Computed values

1. Sn3Se3S (space group P21/m), sheet, 1 layer: r2SCAN+rVV10 cleavage energy 0.49 J/m2
2. LaFAt2 (space group R3m), sheet, 2 layers: HSE06+D3 cleavage energy 0.17 J/m2
3. orthorhombic Sn2Te3 (space group Pnma), isolated sheet, 2 layers: vdW-DF3-opt2 cleavage energy 0.42 J/m2
4. rhombohedral SnSe2 (tin(IV) selenide) (space group R-3m), isolated sheet, 2 layers: r2SCAN+D3(BJ) cleavage energy 0.29 J/m2
5. monoclinic GaIn2Se2Te (space group Cm), isolated sheet, 1 layer: r2SCAN+D3(BJ) cleavage energy 0.26 J/m2
6. CdI2-type vanadium(II) bromide, isolated sheet, 2 layers: LDA (remark: not the ground state) cleavage energy 0.17 J/m2
7. monoclinic HfS3SeTa (space group Pm), isolated sheet, 2 layers: rVV10 cleavage energy 0.45 J/m2
8. BiSb2GaTe6 (space group Cm), sheet, 1 layer: HSE06+D3 cleavage energy 0.24 J/m2